Simulation summary

compound  case  theory  remark  result
RuH(PF3)3(a) → Ru(PF3)3(a) + H(a) on the Al-terminated (100) face of RuAl  -  r2SCAN+rVV10//rev-vdW-DF2  the same calculation in rev-vdW-DF2 missed its lab check  energy barrier for the surface reaction from the adsorbed initial state 0.67 eV
the reaction CHNH* → HCN* + H* on Si-terminated NbSi2(10-12)  -  r2SCAN+rVV10//rev-vdW-DF2  the same calculation in rev-vdW-DF2 missed its lab check; the surface itself rearranges  energy barrier for the surface reaction from the adsorbed initial state 1.00 eV
the reaction CH3CH2CH2* → CH3CH2CH* + H* on Sc/Si-terminated ScSi(010) (axes c < a < b)  -  optB88-vdW//rev-vdW-DF2  the same calculation in rev-vdW-DF2 missed its lab check; the program warned about an electronic state  energy barrier for the surface reaction from the adsorbed initial state 1.69 eV
elementary step CHCHNH* → CHCHN* + H* at the Al/Ni-terminated (110) surface of NiAl  -  r2SCAN+rVV10//rev-vdW-DF2  the same calculation in rev-vdW-DF2 missed its lab check  energy barrier for the surface reaction from the adsorbed initial state 1.29 eV
SiOC(CF3)(CHC(CF3)(O))* → hfac* + Si* on the Rh(211) surface  hfac: hexafluoroacetylacetonate  optB88-vdW//rev-vdW-DF2  the same calculation in rev-vdW-DF2 missed its lab check; the barrier may be too low, as DFT didn't follow the whole path  energy barrier for the surface reaction from the adsorbed initial state 1.16 eV
elementary step AlH(CH3)2F* → AlH(CH3)2* + F* at the Al/Rh-terminated (110) surface of RhAl  -  r2SCAN+rVV10//rev-vdW-DF2  the same calculation in rev-vdW-DF2 missed its lab check; a pose with a barely broken bond is lower  energy barrier for the surface reaction from the adsorbed initial state 0.75 eV
CF4(a) → CF3(a) + F(a) on the Ir(111) facet  -  RPBE//rev-vdW-DF2  -  energy barrier for the surface reaction from the adsorbed initial state 2.21 eV; Ea,app (from the gas-phase reactant) 2.30 eV
*Ru(CO) → *Ru + *CO on Ru(0001)  -  RPBE//rev-vdW-DF2  -  energy barrier for the surface reaction from the adsorbed initial state 0.31 eV